Calculated properties

When α-Ga₂O₃:Si (R-3c) with Si_Ga on 3.12% of Ga sites, 1.3×10²¹ cm⁻³ (periodic array of neutral dopants, at the undoped r2SCAN lattice, no spin-orbit coupling) is calculated with HSE06 on r2SCAN geometries (remark: not checked against measurements), the Fermi level above the conduction band edge (undoped host with as many electrons in rigid bands) is 1.294 eV and the density of states at the Fermi level (undoped host with as many electrons in rigid bands) is 1.9e+21 per eV per cm³. When a complex of a P-on-N substitution and a Ca-on-Ga substitution (P(N)–Ca(Ga)) in wurtzite gallium(III) nitride (space group P6₃mc) (net spin 0 μB at charge +3 and 1 μB at charge +2, in a metastable form at charge +3) is calculated with HSE06 + one-dimensional multiphonon theory (remark: it has rearranged away from the named sites; one charge is never the lowest (negative U); the same atoms are lower as another defect; the repulsion is overstated; such values missed their lab check badly, and real capture can be far faster), the direct multiphonon capture cross-section at 300 K (hole capture at charge +2) is 2.5e-20 cm², the direct multiphonon capture cross-section at 150 K (hole capture at charge +2) is 4.7e-22 cm², the direct multiphonon capture cross-section at 450 K (hole capture at charge +2) is 1.6e-19 cm², the direct multiphonon capture coefficient at 300 K (hole capture at charge +2) is 2.6e-13 cm³/s and the activation energy of the capture cross-section near 300 K (hole capture at charge +2) is 0.13 eV. When Ce-doped polar orthorhombic ZrO₂ (Pca2₁) with Ce on 12.5% of cation sites ((111) film at +2% biaxial strain, one quasi-random Zr28Ce4O64 cell, uniform polarization reversal with the polar and spacer layers swapping roles) is calculated with LDA (remark: the same calculation in r2SCAN+rVV10 missed its lab check; real films switch at far lower fields), the intrinsic coercive field from the path's steepest slope (forward) is 5.2 MV/cm and the intrinsic coercive field from the path's steepest slope (backward) is 4.8 MV/cm. We ran ωB97M-V with measured sublimation enthalpies and rev-vdW-DF2's formation energy of the solid on the overall reaction MoI₄(g) + 4 SiH₄(g) = MoSi₂(s) + 2 SiI₂(g) + 8 H₂(g) (remark: this method missed its lab check) and found that its reaction enthalpy at 298 K is -1.77 eV. We ran RPBE on r2SCAN geometries on a Fe-on-Ti substitution (Fe(Ti)) in pentatitanium trisilicide (Ti₅Si₃) (space group P6₃/mcm) (the lowest of the inequivalent sites) and found that its magnetic moment of Fe is 1.49 μB. We ran B3LYP-D4/C-PCM on TS3 for Y-O bond rupture in the Y₂O₃ model cluster YF₂(H₂O)-OY(OH)₂(H₂O) by H₂O₂ in water, with the O-O bond of H₂O₂ unbroken (3 further explicit waters, etchant at 1 mol/L, a path on which the metal first binds the new group; at this point: H transfer) and found that its Y-O distance (bond to the leaving group) is 2.321 Å and its magnitude of the imaginary frequency is 676 cm-1. When an ordered monolayer of the amine C8H19N (R-NH2 → RNH2*, R = octyl) on clean Nb(110) is calculated with BEEF-vdW on rev-vdW-DF2 geometries (remark: this kind of calculation missed its lab check), the packing density with the lowest energy per molecule (out of 3.72, 4.34 and 5.21) is 4.34 molecules/nm². When the reaction SiH2Cl2* → SiH2Cl* + Cl* on Si-terminated PtSi(011) (axes b < a < c) precovered with 17.7 Pt per nm² (1.58 nm² cell) is calculated with harmonic transition-state theory on rev-vdW-DF2 (remark: this method missed its lab check on clean surfaces' barriers; an adsorbed state may be short-lived; it may split as it lands; the path may rise further; only an estimate, as no saddle converged; further bonds break past the saddle), the log10 of the forward rate constant in s⁻¹ (200 °C) is 11.3, the log10 of the forward rate constant in s⁻¹ (300 °C) is 11.5 and the log10 of the forward rate constant in s⁻¹ (400 °C) is 11.6.